Within revPBE, Ta₄BC (#124) is found to have a density of states within about 0.4 eV of the Fermi energy of 0.433 states/eV per atom. Mn₂CuAuIn₈ (#89) was studied in PBEsol, where its density of states within about 0.4 eV of the Fermi energy equals 0.538 states/eV per atom, its spin polarisation of the electronic states near the Fermi level equals 1.77 % and its maximum local spin moment equals 3.331 μB. Within r2SCAN+rVV10, NbMoReWS₈ (#25) (biaxial ε∥ = +1%, (010) plane) is found to have a density of states within about 0.4 eV of the Fermi energy of 0.317 states/eV per atom. Within PBE, CsCl-type PtHf is found to have a density of states within about 0.4 eV of the Fermi energy of 0.842 states/eV per atom. Within optB88-vdW, Al₂B₄N₅P (#38) is found to have a density of states within about 0.4 eV of the Fermi energy of 0.120 states/eV per atom. Within MS2, HfZrMo₂Si₂ (#26) (under biaxial strain of +1.6% in the (001) plane, other dimensions fixed) is found to have a density of states within about 0.4 eV of the Fermi energy of 0.453 states/eV per atom. delta3-molybdenum mononitride was studied in r2SCAN+rVV10, where its density of states within about 0.4 eV of the Fermi energy equals 0.379 states/eV per atom. spinel CuCo₂Se₄ (#227) was studied in PBE, where its density of states within about 0.4 eV of the Fermi energy equals 0.470 states/eV per atom. Ge2SbInTe5 (P3m1) was studied in r2SCAN, where its density of states within about 0.4 eV of the Fermi energy equals 0.238 states/eV per atom. Within MS2, PbGe2SnTe5 (P3m1) (P3m1 order with 20% unlike pairs) is found to have a density of states within about 0.4 eV of the Fermi energy of 0.456 states/eV per atom. Within LDA, HfNb5N6 (R32) is found to have a density of states within about 0.4 eV of the Fermi energy of 0.273 states/eV per atom. Within WC, CrNbN₂ (#227) is found to have a density of states within about 0.4 eV of the Fermi energy of 0.509 states/eV per atom, a spin polarisation of the electronic states near the Fermi level of 13.26 % and a maximum local spin moment of 2.092 μB. Ti₃NbO₈ (#10) (biaxial ε∥ = +3%, (100) plane) was studied in rVV10 (remark: doubtful), where its density of states within about 0.4 eV of the Fermi energy equals 0.390 states/eV per atom. Within PBEsol, GeBiSbTe₄ (#12) (under biaxial strain of +1% in the (010) plane, other dimensions fixed) (remark: doubtful: the average over energy may be far from the value at the Fermi level itself, and can even change the other way) is found to have a density of states within about 0.4 eV of the Fermi energy of 0.445 states/eV per atom. Within PBE, ZrRuCo₅Ge₆ (#35) (biaxial ε∥ = +1.5%, (010) plane) is found to have a density of states within about 0.4 eV of the Fermi energy of 0.801 states/eV per atom. ordered Sn₁.₅Ge₀.₅C (#186) was studied in PBEsol, where its density of states within about 0.4 eV of the Fermi energy equals 0.197 states/eV per atom.